CHGNet 0.3.0+D3(BJ) (machine-learned potential) predicts that LaIBr2 (Cmc2_1) (+2% axial strain along [100] at fixed cross-section) (remark: doubtful: it relaxed to a cell whose proportions differ from the given one's by over 8%; without LO-TO splitting) has a highest zone-center phonon frequency of 117 cm⁻¹.